Calculated properties

1. bare Ru(0001), reaction Ir(MeCp)(chd) → C12H14Ir* + H* (by C-H scission; Ir(MeCp)(chd) = (1,3-cyclohexadiene)(methylcyclopentadienyl)iridium), 1.01 nm² cell, gas at 10 Pa: transition-state theory on rev-vdW-DF2//r2SCAN+rVV10 (remark: this method missed its lab check on sticking probabilities; a higher saddle may lie on the way; assumes that the H is carried off; crowded by its periodic images; the adsorbed molecule has a nearly broken bond; with estimated vibrations) log10(net TOF / s⁻¹) at 150 °C, without competing reactions 2.1, log10(net TOF / s⁻¹) at 250 °C, without competing reactions 3.9, log10(net TOF / s⁻¹) at 350 °C, without competing reactions 4.0, log10(net TOF / s⁻¹) at 450 °C, without competing reactions 4.0
2. bare W(110) surface, reaction [C5H14NSi]* + Si(OH)(OtBu)3 → OH* + [C5H14NSi]Si(OtBu)3* (Si(OH)(OtBu)3 = tris(tert-butoxy)(hydroxy)silane) at a full inhibitor layer of (dimethylamino)trimethylsilane (bound by SiMe3(NMe2) → SiC5H14N* + ½ H2; 2.0 per nm²), lateral cell area 1.48 nm², under 10 Pa of gas: transition-state theory on optB88-vdW//r2SCAN+rVV10 (remark: not checked against measurements; from a constrained structure, not a true saddle; with estimated vibrations) log k (base 10, k in s⁻¹) for the surface reaction from the adsorbed state at 250 °C -31.2
3. amorphous SiO$_{2}$ with 4.1 OH/nm², reaction C4H7O2* + H2 → nPrCOOH + H* at a full inhibitor layer of butanoic acid (bound by nPrCOOH + OH* → C4H7O2* + H2O; 3.4 per nm²), supercell area of 1.45 nm²: r2SCAN+rVV10 (remark: one patch of a glass that a learned potential made; the saddle covers only part of the step; the slab has a lower form) d$_{TS}$(H–O) of the bond formed in the reaction 1.20 angstrom, d$_{TS}$(H–Si) of the bond formed in the reaction 1.67 angstrom, transition-state distance of the cleaved H-H bond 1.01 angstrom, d$_{TS}$(O–Si) of the bond cleaved in the reaction 1.76 angstrom, lower bound on the magnitude of the imaginary vibrational frequency at the transition state 672 1/cm, zero-point correction to the activation energy measured from the separated reactants 0.17 eV
4. amorphous MoO$_{3}$ with 4.1 × 10¹⁴ OH/cm² (model of Mo native oxide), reaction MoCl5 → MoCl4* + Cl* at a full inhibitor layer of acetic acid (bound by AcOH + OH* → C2H3O2* + H2O; 4.1 per nm²), lateral cell area 1.46 nm², under 10 Pa of gas: transition-state theory on optB88-vdW//r2SCAN+rVV10 (remark: not checked against measurements; a product has no bond to the surface, and might desorb; a structure isn't fully relaxed; from a constrained structure, not a true saddle; may be too low, as electrons probably enter the slab's coarsely sampled conduction band; one patch of a glass that a learned potential made; the reference layer relaxed to a lower form; the top may be a constrained point on the way into the layer; with estimated vibrations) lg(k$_{rev}$/s⁻¹), T = 400 °C 6.2
5. clean TiN (100) facet, reaction Mo(cht)(CO)3 → Mo(cht)(CO)2* + CO* (and then CO leaves to the gas; Mo(cht)(CO)3 = tricarbonyl(cycloheptatriene)molybdenum) at a full inhibitor layer of acetylacetone (enol) (bound by Hacac → C5H7O2* + ½ H2; 3.4 per nm²), less one molecule per cell,, supercell area of 1.78 nm²: rev-vdW-DF2//r2SCAN+rVV10 (remark: not checked against measurements; a spectator ligand has slipped on or left its metal) E$_{TS}$ relative to the separated reactants 0.99 eV, E$_{TS}$ − E$_{IS}$, with the adsorbed state as initial state (IS) 1.24 eV, shift of the transition-state energy by the inhibitor, inhibited less uninhibited surface, each at its best site 1.58 eV, reaction energy from the separated reactants to the adsorbed products 0.47 eV, reaction energy between isolated reactants and isolated products 1.32 eV
6. Si(100)-2×1 fully covered by H–Si–Si–OH dimers with the same orientation along the row, reaction O-H* + Ru(dmbd)(CO)3 → O-Ru(CO)3(dmbd·H)* (Ru(dmbd)(CO)3 = tricarbonyl(2,3-dimethylbutadiene)ruthenium), supercell area of 1.18 nm²: rev-vdW-DF2//r2SCAN+rVV10 (remark: not checked against measurements) reaction energy from the separated reactants to the adsorbed products -0.30 eV
7. bare Cu(111), reaction [C2H5O]* + HfCl4 → Cl* + [C2H5O]HfCl3 at a full inhibitor layer of ethanol (bound by EtOH → C2H5O* + ½ H2; 4.7 per nm²), 1.48 nm² cell, gas at 10 Pa: transition-state theory on optB88-vdW//r2SCAN+rVV10 (remark: not checked against measurements; a lower path may exist; from a constrained structure, not a true saddle; the top may be a constrained point on the way into the layer; with estimated vibrations) log k (base 10, k in s⁻¹) for the surface reaction from the adsorbed state at 250 °C 9.6
8. amorphous HfO$_{2}$ with 6.7 OH/nm², reaction [C7H5O2]* + Hf(NMe2)4 → NMe2* + [C7H5O2]Hf(NMe2)3* (Hf(NMe2)4 = tetrakis(dimethylamido)hafnium) at a full inhibitor layer of benzoic acid (bound by PhCOOH + OH* → C7H5O2* + H2O; 5.0 per nm²), less one molecule per cell,, lateral cell area 1.19 nm², under 10 Pa of gas: transition-state theory on optB88-vdW//r2SCAN+rVV10 (remark: not checked against measurements; from a constrained structure, not a true saddle; one patch of a glass that a learned potential made; with estimated vibrations) log k (base 10, k in s⁻¹) for the surface reaction from the adsorbed state at 250 °C -29.1